Simulation summary

Formula & Symmetry & System & Functional & Remark & Result \\
\hline
zinc-blende GaP & F-43m & Mo on Ga's site, charge +1, 2 unpaired electrons, no free-carrier scattering, 1e20 defects/cm³ & PBEsol (partly with r2SCAN force constants) + T-matrix and Boltzmann transport & the same calculation in r2SCAN missed its lab check on dopants that give free carriers; the defect's scattering is probably a little low; leaves out scattering by the defect's spin or reorientation; from a small supercell, whose images affect the defect strongly & lattice thermal conductivity reduction at room temperature 44 %; defect contribution to the thermal resistivity at room temperature 8.2 m K/kW \\
Mo(PF₃)₂(ads) on hex. MoSi₂(101̄1) (Si-term.) & - & - & optB88-vdW//rev-vdW-DF2 & the same calculation in rev-vdW-DF2 missed its lab check & formation energy relative to Mo(s), HF(g), PH₃(g) and H₂(g) -4.84 eV \\
wurtzite AlN doped with 8.33% Er on the cation sites & - & unstressed, one Al₄₄Er₄N₄₈ SQS, uniform polarity inversion across the flat-layer hexagonal state & r²SCAN & not checked against measurements & energy barrier for polarization reversal 224.4 meV per formula unit; end-point energy difference of the switching path (final minus initial) at fixed dopant arrangement 0.5 meV per formula unit; spontaneous polarization P_s (half the switched charge along c) 127.3 μC cm⁻² \\
diamond cubic silicon & - & tin–gallium defect pair (Sn_{Si}–Ga_{Si}), charge 0, spin 1/2, about C3v symmetry, nucleus: Si with 3 Si at 2.34 to 2.36 Å and 1 Ga at 2.36 Å, 3.94 Å from the atom with the most spin, mean of 3 alike & r2SCAN on HSE06 geometries & probably depends on the cell's size; the isotropic part lacks core polarization & ²⁹Si Fermi contact term -3.17 MHz; ²⁹Si anisotropic hyperfine parameter b (with A∥ = a + 2b) -2.90 MHz \\
clean Co(0001) surface & - & reaction HfI4 → HfI3* + I*, 0.84 nm² surface unit cell, gas-phase pressure of 10 Pa & transition-state theory on optB88-vdW//r2SCAN+rVV10 & r2SCAN+rVV10 missed its lab check on sticking probabilities & Arrhenius activation energy of the surface reaction starting from the adsorbed state at 250 °C 0.27 eV; decadic logarithm of the rate coefficient in s⁻¹ for reaction out of the adsorbed state at 250 °C 9.5; log10(k_rev/s⁻¹) at 250 °C 10.5; log10 of the one-way (forward) rate per site in s⁻¹ at 250 °C, with no reverse reaction 3.9 \\
fluorinated monoclinic HfO2(-111), with 18.3 F per nm² & - & reaction Hf* + 4 F* + 3 Si(CH3)3(OCH3)(g) → Hf vacancy + HfF(OCH3)3(g) + 3 SiF(CH3)3(g) at a top Hf atom (originally bonded to already come out onto the surface, 6.3 Å from its site, and has 6 F), in a rebuilt form of the surface, 1.31 nm² cell & RPBE//r2SCAN+rVV10 & r2SCAN+rVV10 missed its lab check on which materials etch; the surface has many rebuilt forms, and lower ones may exist; the surface is metastable, as it has a lower form & ΔE_rxn per atom removed (overall reaction) 0.67 eV \\
CoCp(CO)2 adsorbed on bare Ru(0001) & - & associative (non-dissociative) adsorption at 0.99 nm⁻² & r2SCAN+rVV10 & at best metastable, as a reacted form is lower in r2SCAN+rVV10 & d_min(Co_ads-Ru_surf) 2.62 Å; d_min(C_ads-Ru_surf) 2.12 Å; d_min(O_ads-Ru_surf) 2.16 Å; largest Co-C bond length change, adsorbed minus free molecule 0.179 Å; largest C-O bond length change, adsorbed minus free molecule 0.103 Å; maximum adsorption-induced C–C bond length change -0.013 Å \\
InGaZnO₄ (amorphous, low density, 5.24 g/cm³) & - & Ga atom (bonded to 4 O; to 5 O without the defect; 2.81 Å from the defect) at interstitial H (charge -1; as H on metal; nearest metals Ga at 1.5 Å, Zn at 2.7 Å, Ga at 2.8 Å, Ga at 3.0 Å and In at 3.0 Å) & HSE06 on r2SCAN geometries & such values missed their lab check; a learned potential made the glass; usually not the lowest form at this charge & ⁷¹Ga quadrupole coupling C_Q (eQV_zz/h) 23.5 MHz \\
amorphous SiO2 with 4.1 OH per nm², carrying the product of O-H* + MoCp2H2 → O-MoH(C5H5)2* + H2 & - & H2 adsorbed, 1.45 nm² cell & transition-state theory on ωB97M-V//r2SCAN+rVV10 & not checked against measurements; one patch of a glass that a learned potential made; the precursor's own reaction is doubtful; the slab has a lower form & activation energy for molecular desorption from the Arrhenius equation at 250 °C 0.05 eV; log10 of the rate coefficient for molecular desorption in s⁻¹ at 150 °C 12.5; log10 of the rate coefficient for molecular desorption in s⁻¹ at 250 °C 12.6; log10 of the rate coefficient for molecular desorption in s⁻¹ at 350 °C 12.7; log10 of the rate coefficient for molecular desorption in s⁻¹ at 450 °C 12.7 \\
intermediate that forms as HF cleaves the Ge–Sn bond of an aqueous GeH₃-SnH₃ cluster representing GeSn & - & 3 further explicit waters, etchant at 1 mol/L, direct path with no adduct; at this point: with the bond broken and a new group on the center & ωB97M-V/SMD//B3LYP-D4 & - & Wiberg bond index (WBI) for the Ge-Sn bond to the departing group 0.14; intrinsic atomic orbital partial charge on the central germanium atom 0.69 e; IAO partial charge of the leaving tin atom 0.11 e; Ge–F Wiberg index for the newly created bond 0.33 \\
wurtzite Al₀.₆₇Sc₀.₃₃N with Zn on 12.5% of the cation sites and compensating vacancies on 4.17% of the N sites & - & unstressed, one Al₂₆Sc₁₆Zn₆N₄₆ SQS, uniform polarity inversion across the flat-layer hexagonal state & r2SCAN+rVV10 & - & spontaneous polarization P_s (half the switched charge along c) 86.6 μC cm⁻²; mean anion–cation relative displacement 0.862 Å; path-averaged dynamical charge of the anion -3.07 e \\
amorphous indium gallium zinc oxide with an atomic ratio of In:Ga:Zn = 4:2:3 & - & In atom (bonded to 6 O; 2.72 Å from the defect) at an O vacancy holding one H (charge -1; as H on metal; the missing O was bonded to 1 In, 1 Ga and 2 Zn; nearest metals In at 1.4 Å, In at 2.1 Å, In at 2.1 Å, Zn at 3.0 Å and Ga at 3.4 Å) & HSE06 on r2SCAN geometries & such values missed their lab check, which had only other elements; a learned potential made the glass; metals trap two of the electrons, and in HSE06 such forms are almost never as stable as charge +1; the sign means little, as η is near 1 & ¹¹⁵In nuclear quadrupole coupling constant (C_Q) -148 MHz \\